{"formula": "NbWMo2S8", "sg": "P-6m2", "xc": "LDA (VWN)", "remark": "doubtful: it includes the strain energy of another functional's geometry", "E_mix (ref. WMoS4 and NbMoS4, both P-6m2) [meV per atom]": 3.735}